## TaPdGe2 in P4/nmm
DFT-r2SCAN results
resistivity from phonons at 300 K (in the basal plane): 52.54 μΩ cm
resistivity from phonons at 300 K (along c): 132.7 μΩ cm
electron-phonon coupling constant λ: 0.586
electrons' mean free path at 300 K: 4.308 nm

## TaCu5 in P-62m
DFT-r2SCAN results
resistivity from phonons at 300 K (in the basal plane): 11.81 μΩ cm
resistivity from phonons at 300 K (along c): 18.61 μΩ cm
electron-phonon coupling constant λ: 0.208
electrons' mean free path at 300 K: 10.76 nm